Calculated properties

## MoF6 adsorbate on the clean (110) surface of molybdenum, coverage 0.89 per nm², reacted: split into MoF4 (on Mo) and 2 × F (on Mo), 2 Mo-F bonds opened
rev-vdW-DF2 results
remark: the same calculation in r2SCAN+rVV10 missed its lab check; other products may be lower
reactive adsorption energy from the gas (negative if exothermic): -5.21 eV

## 3-hexyne adsorbed on Si(100)-(2×1), with one OH and one H on each dimer, and every OH on the same side of the row, coverage 0.85 per nm², reacted: 2 of its C on 1 Si, inserted into a surface bond, and in the surface 1 Si-Si bond opened
r²SCAN+rVV10 results
remark: not checked against measurements; other products may be lower
reactive adsorption energy from the gas (negative if exothermic): -1.92 eV

## GaEt3 adsorbed on bare Ge(100), with buckled dimers (p(2×2)), coverage 0.78 per nm², reacted: split into GaC4H10 (on Ge) and C2H5 (on Ge), 1 Ga-C bond opened
rev-vdW-DF2//r²SCAN+rVV10 results
remark: the same calculation in r2SCAN+rVV10 missed its lab check; other products may be lower
reactive adsorption energy from the gas (negative if exothermic): -2.05 eV

## AlMeCl2 adsorbed on bare Ru(0001), coverage 0.99 per nm², reacted: split into AlCH3Cl (on Ru) and Cl (on Ru), 1 Al-Cl bond opened
vdW-DF2 results
remark: the same calculation in r2SCAN+rVV10 missed its lab check; counts from the monomer, though the vapour can be largely dimers; other products may be lower
reactive adsorption energy from the gas (negative if exothermic): -1.49 eV

## SiF2 adsorbed on α-cristobalite SiO2(101) with 2.4 –OSi(CH3)3 and 2.4 –OH per nm², coverage 0.61 per nm², reacted: SiCH3F2 (with CH3 from the surface, on Si)
r²SCAN+rVV10 results
remark: not checked against measurements; one of several forms of this termination; other products may be lower
reactive adsorption energy from the gas (negative if exothermic): -1.84 eV

## WCl6 adsorbed on bare Ir(111), coverage 0.98 per nm², reacted: split into WCl5 (on Ir) and Cl (on Ir), 1 W-Cl bond opened
rev-vdW-DF2 results
remark: the same calculation in r2SCAN+rVV10 missed its lab check; other products may be lower
reactive adsorption energy from the gas (negative if exothermic): -3.57 eV

## MoO2Cl2 adsorbed on bare Co(0001), coverage 1.19 per nm², reacted: split into MoO2Cl (on Co) and Cl (on Co), 1 Mo-Cl bond opened
vdW-DF2 results
remark: the same calculation in r2SCAN+rVV10 missed its lab check; other products may be lower
reactive adsorption energy from the gas (negative if exothermic): -1.54 eV

## SiH3(NMe2) adsorbed on bare β-Ga2O3(010), coverage 0.73 per nm², reacted: split into SiC2H8N (on Ga and O) and H (on Ga), 1 Si-H bond opened
HSE06-D3//r²SCAN+rVV10 results
remark: not checked against measurements; the surface is metastable, as it has a lower form; other products may be lower
reactive adsorption energy from the gas (negative if exothermic): -3.78 eV

## ClF3/α-Al2O3(0001) adsorption system, bare surface, coverage 0.73 per nm², reacted: split into F2Cl (on Al) and F (on Al), 1 Cl-F bond opened
r²SCAN+rVV10 results
remark: not checked against measurements; other products may be lower
reactive adsorption energy from the gas (negative if exothermic): -4.70 eV

## Si2H6 adsorbed on TiN(111), with a full layer of O in the places of the next N, coverage 1.08 per nm², reacted: split into 2 × SiH3 (on O), 1 Si-Si bond opened
rev-vdW-DF2 results
remark: not checked against measurements; an idealized termination; other products may be lower
reactive adsorption energy from the gas (negative if exothermic): -1.69 eV

## AlMe2Cl adsorbed on W(110), with half a layer of O in threefold hollows (2×1), coverage 0.88 per nm², reacted: split into AlCH3Cl (on O) and CH3 (on W), 1 Al-C bond opened
vdW-DF2 results
remark: not checked against measurements; counts from the monomer, though the vapour can be largely dimers; other products may be lower
reactive adsorption energy from the gas (negative if exothermic): -1.51 eV

## EtSH adsorbed on hydroxylated wurtzite ZnO(0001), with 5.6 bridging OH per nm², coverage 0.92 per nm², reacted: split into C2H5S (on Zn) and H (on O), 1 S-H bond opened
HSE06-D3//r²SCAN+rVV10 results
remark: not checked against measurements; the slab has an unscreened polarization field; other products may be lower
reactive adsorption energy from the gas (negative if exothermic): -2.13 eV